Simulation summary

Calculations on free carriers (electrons) in InMg2BiO6 (space group #146) with r²SCAN+SOC yield a (PF/τ)_max (300 K) of 2.4 ×10¹⁰ W/(m K² s), a (PF/τ)_max (600 K) of 6.4 ×10¹⁰ W/(m K² s) and a (PF/τ)_max (900 K) of 11 ×10¹⁰ W/(m K² s).